Calculated properties

* HfScAl in P63/mmc: DFT (r2SCAN) DOS within ~0.2 eV of EF 1.421 states/eV per atom, Hill-averaged shear modulus GH 43.80 GPa, modulus of elasticity (Hill average) 113.7 GPa, elastic constant C11 152.5 GPa, elastic constant C12 97.13 GPa, elastic constant C13 45.26 GPa
* Ir7Zn in Fm-3m: WC (remark: doubtful) DOS within ~0.2 eV of EF 0.757 states/eV per atom
* Cd3S2Se in R3m: DFT (PBEsol) formation energy from the elements -0.61 eV/atom
* RhSi in C2/m: DFT (PBEsol) optical reflectivity at a wavelength of 589 nm 48.43 %, n(589 nm) 4.180, Im(ñ) at 589 nm 2.364, n(193 nm) 2.440, Im(ñ) at 193 nm 2.247
* InGa2AlP4 in P-42m: DFT (r2SCAN) Hill-averaged shear modulus GH 49.33 GPa, modulus of elasticity (Hill average) 123.7 GPa, elastic constant C11 128.3 GPa, elastic constant C12 60.41 GPa, elastic constant C13 60.88 GPa
* Sc6FeZn5 in Immm: DFT (LDA) calculated Eg 0.00 eV
* TaZn3 in P-6m2: DFT (PBEsol) θD from elastic constants 263.9 K
* HfW2 in P63/mmc: SevenNet-0 (machine-learned potential) B0 224 GPa
* MgCdZnSe3 in Imm2: DFT (LDA) calculated minimum direct band gap 1.105 eV
* PbCd4SSe4 in R3m: DFT (PBEsol) DOS within ~0.2 eV of EF 0.088 states/eV per atom
* Pd2Au2In3Sn in Pmm2: AM05 DOS within ~0.2 eV of EF 0.324 states/eV per atom
* WGa in I41/amd: MACE-MPA-0 (machine-learned potential) formation energy from the elements 0.32 eV/atom